Simulation summary

hexagonal NbN (space group P6̄m2), indium impurity atoms dissolved, element-rich limits at μi = μi(pure element) or where a vacancy formation energy reaches zero, other compounds neglected | optB86b-vdW on r²SCAN geometries (remark: the same calculation in r2SCAN missed its lab check) | equilibrium activation energy for diffusion by the Nb vacancy mechanism, relative to its most stable site (Nb-rich limit) 6.33 eV | activation energy for N-vacancy-mediated diffusion at equilibrium under Nb-rich conditions, referenced to the most stable site 8.88 eV | activation energy for Nb-vacancy-mediated diffusion at equilibrium under N-rich conditions, referenced to the most stable site 3.66 eV | equilibrium activation energy for diffusion by the N vacancy mechanism, relative to its most stable site (N-rich limit) 16.89 eV